Crystal, System, Method, Remark, Result
monoclinic Hf0.5Zr0.5O2 of space group P21/c doped with Gd at a 3.12% cation-site fraction and F at a 1.56% anion-site fraction, "no applied stress, one SQS realization with cell contents Zr16Hf15GdO63F", DFT (LDA), -, "mean static dielectric constant at fixed strain 18.3; lowest principal low-frequency permittivity at constant strain, electronic plus ionic 15.0; intermediate principal static dielectric constant (strain-clamped) 19.1; highest principal static k value at fixed strain 20.9"
monoclinic (P21/c) ZrO2 with uncompensated vacancies on 1.56% of the O sites, "clamped to the polar phase's (001) plane at 0% biaxial strain, in its own lowest orientation, Zr32O63 cell", DFT-PBEsol, not checked against measurements, "mean static dielectric constant at fixed strain 20.7; zero-frequency out-of-plane permittivity, strain-clamped, with the long axis along the film normal and an in-plane twofold axis 16.9; average ion-clamped dielectric constant ε∞ 5.57; lowest principal low-frequency permittivity at constant strain, electronic plus ionic 16.7; intermediate principal static dielectric constant (strain-clamped) 22.1; highest principal static k value at fixed strain 23.4"
polar orthorhombic (Pca21) ZrO2 with Ga on 6.25% of the cation sites and compensating vacancies on 1.56% of the O sites, "(111) film at +2% biaxial strain, one quasi-random Zr30Ga2O63 cell", r2SCAN+rVV10, not checked against measurements, "mean static dielectric constant at fixed strain 30.7; κ along the surface normal of the film (static, fixed strain) 33.5; average ion-clamped dielectric constant ε∞ 4.96; static dielectric constant along the long a axis at fixed strain 21.4; strain-clamped static dielectric constant εbb 31.5; static dielectric constant along the polar c axis at fixed strain 39.1"
tetragonal (P42/nmc) Hf0.5Zr0.5O2 with Al on 12.5% of the cation sites and compensating vacancies on 3.12% of the O sites, "stress-free, one quasi-random Hf14Zr14Al4O62 cell", r2SCAN+rVV10, "this method missed its lab check; the tetragonal cell is distorted, and is tetragonal only on average", "mean static dielectric constant at fixed strain 24.6; lowest principal low-frequency permittivity at constant strain, electronic plus ionic 20.5; intermediate principal static dielectric constant (strain-clamped) 25.1; highest principal static k value at fixed strain 28.0"
RP-phase Sr4Ti3O10, "(001) film clamped to the lattice of SrMoO3, space group Aea2, the ideal Ruddlesden-Popper cell's axes a ≤ b, single domain at 0 K and fixed strain", DFT-PBEsol, "the same calculation in r2SCAN+rVV10 missed its lab check; the cell is polar, so this may be a frozen ferroelectric's response", ⟨εs⟩ 76.7; out-of-plane static dielectric constant 31.8; static relative permittivity along the a axis 99.2; εb(0) 99.2; c-axis static κ 31.8
"TiO2:Ga,Sb (rutile, 4 Ga_Ti + 4 Sb_Ti in 8 f.u.)", "lowest arrangement found, stress-free, space group P-421m, the ideal rutile cell's axes a ≤ b, single domain at 0 K and fixed strain", DFT-PBEsol, "the same calculation in r2SCAN+rVV10 missed its lab check; the gap is narrow, which makes responses unsure; undoped rutile TiO2 comes out much too soft", ⟨εs⟩ 13.3; static relative permittivity along the a axis 14.5; εb(0) 14.5; c-axis static κ 11.0
tetragonal (P42/nmc) ZrO2 with Al on 6.25% of the cation sites and compensating vacancies on 1.56% of the O sites, "clamped to the polar phase's (001) plane at -3% biaxial strain, in its own lowest orientation, one quasi-random Zr30Al2O63 cell", DFT-r2SCAN, "the same calculation in r2SCAN+rVV10 missed its lab check; the tetragonal cell is distorted, and is tetragonal only on average", "mean static dielectric constant at fixed strain 35.3; out-of-plane static permittivity at constant strain, with the four-fold axis perpendicular to the film 18.6; lowest principal low-frequency permittivity at constant strain, electronic plus ionic 18.5; intermediate principal static dielectric constant (strain-clamped) 40.1; highest principal static k value at fixed strain 47.2"
anatase TiO2 with 1 Si for Ti in 8 formula units, "(001) film at +2% biaxial strain, space group P-42m, the ideal anatase cell's axes a ≤ b, single domain at 0 K and fixed strain", r2SCAN+rVV10 with PBEsol's Born charges and ε∞, this method missed its lab check, ⟨εs⟩ 73.5; out-of-plane static dielectric constant 23.0; static relative permittivity along the a axis 98.7; εb(0) 98.7; c-axis static κ 23.0
tetragonal (P42/nmc) HfO2 with Si on 6.25% of the cation sites and uncompensated vacancies on 1.56% of the O sites, "stress-free, one quasi-random Hf30Si2O63 cell", DFT-HSE06, "the same calculation in r2SCAN+rVV10 missed its lab check; the tetragonal cell is distorted, and is tetragonal only on average", "mean static dielectric constant at fixed strain 46.3; lowest principal low-frequency permittivity at constant strain, electronic plus ionic 19.3; intermediate principal static dielectric constant (strain-clamped) 36.4; highest principal static k value at fixed strain 83.0"
"cerium-doped tetragonal-phase Hf0.5Zr0.5O2 (P42/nmc), doping level 9.38% of cation sites", "no applied stress, one SQS realization with cell contents Zr15Hf14Ce3O64", DFT (LDA), the same calculation in r2SCAN+rVV10 missed its lab check; functionals disagree widely, "mean static dielectric constant at fixed strain 41.3; lowest principal low-frequency permittivity at constant strain, electronic plus ionic 23.8; intermediate principal static dielectric constant (strain-clamped) 42.1; highest principal static k value at fixed strain 57.9"
Ti-site-substituted SrTiO3 in the perovskite structure (1 Hf per 4 f.u.), "(111) film at -2% biaxial strain, space group P1, pseudocubic axes a ≤ b ≤ c, single domain at 0 K and fixed strain", DFT (LDA), "the same calculation in r2SCAN+rVV10 missed its lab check; for one orientation of the dopants; the cell is polar, so this may be a frozen ferroelectric's response; omits the quantum motion that keeps real SrTiO3 non-polar", ⟨εs⟩ 147; out-of-plane static dielectric constant 171; static relative permittivity along the a axis 192; εb(0) 151; c-axis static κ 96.8
Ca-substituted polar orthorhombic Hf0.5Zr0.5O2 with Ca on 3.12% of cation sites and 1.56% of the O sites vacant to compensate it, "no applied stress, one SQS realization with cell contents Zr16Hf15CaO63", DFT-PBEsol, -, mean static dielectric constant at fixed strain 24.3; static dielectric constant along the long a axis at fixed strain 21.2; strain-clamped static dielectric constant εbb 26.1; static dielectric constant along the polar c axis at fixed strain 25.6
polar orthorhombic (Pca21) ZrO2 with Si on 3.12% of the cation sites and uncompensated vacancies on 3.12% of the O sites, "stress-free, one quasi-random Zr31SiO62 cell", DFT-PBEsol, not checked against measurements, mean static dielectric constant at fixed strain 26.8; average ion-clamped dielectric constant ε∞ 6.20; static dielectric constant along the long a axis at fixed strain 22.8; strain-clamped static dielectric constant εbb 28.6; static dielectric constant along the polar c axis at fixed strain 28.9
monoclinic (P21/c) Hf0.5Zr0.5O2 with Zn on 3.12% of the cation sites and compensating vacancies on 1.56% of the O sites, "clamped to the polar phase's (001) plane at +2% biaxial strain, in its own lowest orientation, one quasi-random Zr16Hf15ZnO63 cell", DFT-r2SCAN, not checked against measurements, "mean static dielectric constant at fixed strain 18.7; εzz(0) at fixed strain, z along the film normal, long and twofold axes perpendicular to z 20.9; average ion-clamped dielectric constant ε∞ 4.65; lowest principal low-frequency permittivity at constant strain, electronic plus ionic 15.9; intermediate principal static dielectric constant (strain-clamped) 19.2; highest principal static k value at fixed strain 21.0"
"monoclinic (P21/c) ZrO2 with La on 6.25% of the cation sites, Y on 6.25% of the cation sites and compensating vacancies on 3.12% of the O sites", "stress-free, one quasi-random Zr28La2Y2O62 cell", DFT (LDA), -, "mean static dielectric constant at fixed strain 20.0; lowest principal low-frequency permittivity at constant strain, electronic plus ionic 17.3; intermediate principal static dielectric constant (strain-clamped) 20.4; highest principal static k value at fixed strain 22.3"
"Al,Si-codoped m-Hf0.5Zr0.5O2 (P21/c), 6.25% Al and 3.12% Si per cation site, compensating V_O on 1.56% of O sites", "no applied stress, one SQS realization with cell contents Zr15Hf14Al2SiO63", DFT (LDA), -, "mean static dielectric constant at fixed strain 18.0; lowest principal low-frequency permittivity at constant strain, electronic plus ionic 15.3; intermediate principal static dielectric constant (strain-clamped) 18.2; highest principal static k value at fixed strain 20.4"
polar orthorhombic (Pca21) ZrO2 with Y on 6.25% of the cation sites and compensating vacancies on 1.56% of the O sites, "stress-free, one quasi-random Zr30Y2O63 cell", DFT-HSE06, -, mean static dielectric constant at fixed strain 25.0; average ion-clamped dielectric constant ε∞ 4.60; static dielectric constant along the long a axis at fixed strain 20.9; strain-clamped static dielectric constant εbb 26.3; static dielectric constant along the polar c axis at fixed strain 27.9
Y-substituted polar orthorhombic ZrO2 with Y on 6.25% of cation sites and 1.56% of the O sites vacant to compensate it, "(001) film, equibiaxial strain +1%, one SQS realization, cell contents Zr30Y2O63", DFT-PBEsol, not checked against measurements, "mean static dielectric constant at fixed strain 27.6; κ along the surface normal of the film (static, fixed strain) 29.5; average ion-clamped dielectric constant ε∞ 5.41; static dielectric constant along the long a axis at fixed strain 23.1; strain-clamped static dielectric constant εbb 30.1; static dielectric constant along the polar c axis at fixed strain 29.5"
Ruddlesden-Popper-type Sr2TiO4 with barium substituting for 2 of the strontium atoms in 4 formula units, "lowest arrangement found, stress-free, space group Pmma, the ideal Ruddlesden-Popper cell's axes a ≤ b, single domain at 0 K and fixed strain", DFT (LDA), the same calculation in r2SCAN+rVV10 missed its lab check, ⟨εs⟩ 69.4; static relative permittivity along the a axis 94.2; εb(0) 94.2; c-axis static κ 19.8
"tetragonal (P42/nmc) Hf0.5Zr0.5O2 with Y on 12.5% of the cation sites, Ge on 6.25% of the cation sites and compensating vacancies on 3.12% of the O sites", "stress-free, one quasi-random Hf13Zr13Y4Ge2O62 cell", DFT (LDA), the same calculation in r2SCAN+rVV10 missed its lab check, "mean static dielectric constant at fixed strain 32.3; lowest principal low-frequency permittivity at constant strain, electronic plus ionic 28.8; intermediate principal static dielectric constant (strain-clamped) 32.1; highest principal static k value at fixed strain 35.9"
t-Hf0.5Zr0.5O2:Sr (P42/nmc) with 6.25% Sr on the cation sublattice and 3.12% charge-compensating V_O on the O sublattice, "no applied stress, one SQS realization with cell contents Hf15Zr15Sr2O62", DFT (LDA), "the same calculation in r2SCAN+rVV10 missed its lab check; the tetragonal cell is distorted, and is tetragonal only on average", "mean static dielectric constant at fixed strain 34.2; lowest principal low-frequency permittivity at constant strain, electronic plus ionic 26.5; intermediate principal static dielectric constant (strain-clamped) 31.3; highest principal static k value at fixed strain 44.6"
Ce-alloyed polar Pca2₁ Hf0.5Zr0.5O2 with Ce on 12.5% of cation sites, "(001) film, equibiaxial strain 0%, one SQS realization, cell contents Hf14Zr14Ce4O64", DFT-r2SCAN, not checked against measurements, "mean static dielectric constant at fixed strain 26.3; κ along the surface normal of the film (static, fixed strain) 28.5; average ion-clamped dielectric constant ε∞ 5.15; static dielectric constant along the long a axis at fixed strain 22.6; strain-clamped static dielectric constant εbb 27.9; static dielectric constant along the polar c axis at fixed strain 28.5"
"tin-doped monoclinic ZrO2, S.G. P21/c, 6.25% cation-site doping, 1.56% of O sites vacant and uncompensated", "no applied stress, one SQS realization with cell contents Zr30Sn2O63", r2SCAN+rVV10, not checked against measurements, "mean static dielectric constant at fixed strain 20.4; average ion-clamped dielectric constant ε∞ 5.00; lowest principal low-frequency permittivity at constant strain, electronic plus ionic 16.7; intermediate principal static dielectric constant (strain-clamped) 21.3; highest principal static k value at fixed strain 23.2"
"Y,Sc-codoped t-Hf0.5Zr0.5O2 (P42/nmc) with 6.25% Y and 6.25% Sc on the cation sublattice and 3.12% of O sites vacant for charge compensation", "no applied stress, one SQS realization with cell contents Hf14Zr14Y2Sc2O62", r2SCAN+rVV10, "this method missed its lab check; the tetragonal cell is distorted, and is tetragonal only on average", "mean static dielectric constant at fixed strain 33.4; lowest principal low-frequency permittivity at constant strain, electronic plus ionic 21.3; intermediate principal static dielectric constant (strain-clamped) 36.6; highest principal static k value at fixed strain 42.4"
t-HfO2:Mg (P42/nmc) with 3.12% Mg on the cation sublattice and 1.56% charge-compensating V_O on the O sublattice, "Hf31MgO63 SQS supercell, one configuration, matched to the polar phase's (001) plane at +1% biaxial strain, own lowest-energy orientation", DFT (LDA), "the same calculation in r2SCAN+rVV10 missed its lab check; the tetragonal cell is distorted, and is tetragonal only on average", "mean static dielectric constant at fixed strain 28.5; out-of-plane static dielectric constant (constant strain, c axis in plane) 30.3; lowest principal low-frequency permittivity at constant strain, electronic plus ionic 20.7; intermediate principal static dielectric constant (strain-clamped) 27.6; highest principal static k value at fixed strain 37.0"
monoclinic (P21/c) HfO2 with Sm on 18.8% of the cation sites and compensating vacancies on 4.69% of the O sites, "stress-free, one quasi-random Hf26Sm6O61 cell", DFT (LDA), -, "mean static dielectric constant at fixed strain 17.2; lowest principal low-frequency permittivity at constant strain, electronic plus ionic 15.2; intermediate principal static dielectric constant (strain-clamped) 17.7; highest principal static k value at fixed strain 18.7"
t-HfO2:Ca (P42/nmc) with 3.12% Ca on the cation sublattice and 1.56% charge-compensating V_O on the O sublattice, "no applied stress, one SQS realization with cell contents Hf31CaO63", DFT-PBEsol, the same calculation in r2SCAN+rVV10 missed its lab check; linear only in small fields; functionals disagree widely, "mean static dielectric constant at fixed strain 66.7; lowest principal low-frequency permittivity at constant strain, electronic plus ionic 20.7; intermediate principal static dielectric constant (strain-clamped) 74.0; highest principal static k value at fixed strain 105.3"
polar orthorhombic (Pca21) Hf0.5Zr0.5O2 with Sn on 12.5% of the cation sites, "stress-free, one quasi-random Hf14Zr14Sn4O64 cell", DFT-PBEsol, -, mean static dielectric constant at fixed strain 24.2; static dielectric constant along the long a axis at fixed strain 20.4; strain-clamped static dielectric constant εbb 26.1; static dielectric constant along the polar c axis at fixed strain 26.2
monoclinic (P21/c) ZrO2 with Ti on 6.25% of the cation sites, "clamped to the polar phase's (001) plane at 0% biaxial strain, in its own lowest orientation, one quasi-random Zr30Ti2O64 cell", DFT-r2SCAN, not checked against measurements, "mean static dielectric constant at fixed strain 21.7; zero-frequency out-of-plane permittivity, strain-clamped, with the long axis along the film normal and an in-plane twofold axis 17.7; average ion-clamped dielectric constant ε∞ 5.00; lowest principal low-frequency permittivity at constant strain, electronic plus ionic 17.2; intermediate principal static dielectric constant (strain-clamped) 23.8; highest principal static k value at fixed strain 24.2"
TiO2 in the rutile structure with Al on 2 of the Ti sites and 1 O site left vacant in 16 formula units, "-2% biaxially strained (101) film, most stable arrangement identified, space group P1, axes as in ideal rutile, single-domain state at constant strain and 0 K", r2SCAN+rVV10 with PBEsol's Born charges and ε∞, "this method missed its lab check; the rutile cell can't hold a distortion that may lower it; functionals disagree over twofold along one direction; for one orientation of the dopants; the cell is polar, so this may be a frozen ferroelectric's response; undoped rutile TiO2 comes out much too soft", ⟨εs⟩ 136; out-of-plane static dielectric constant 241; static relative permittivity along the a axis 74.0; εb(0) 68.7; c-axis static κ 266
tetragonal (P42/nmc) ZrO2 with La on 3.12% of the cation sites and Cl on 1.56% of the anion sites, "stress-free, one quasi-random Zr31LaO63Cl cell", DFT-HSE06, "the same calculation in r2SCAN+rVV10 missed its lab check; the tetragonal cell is distorted, and is tetragonal only on average; functionals disagree widely", "mean static dielectric constant at fixed strain 27.8; lowest principal low-frequency permittivity at constant strain, electronic plus ionic 18.3; intermediate principal static dielectric constant (strain-clamped) 32.1; highest principal static k value at fixed strain 33.1"
6.25 cat.% Al-doped monoclinic (P21/c) HfO2 with charge-compensating vacancies on 1.56% of the oxygen sites and the dopants filling consecutive cation planes perpendicular to the c axis of the polar phase, "Hf30Al2O63 supercell, cell shape and volume relaxed to zero stress", DFT-r2SCAN, -, "mean static dielectric constant at fixed strain 17.6; lowest principal low-frequency permittivity at constant strain, electronic plus ionic 15.0; intermediate principal static dielectric constant (strain-clamped) 18.0; highest principal static k value at fixed strain 19.7"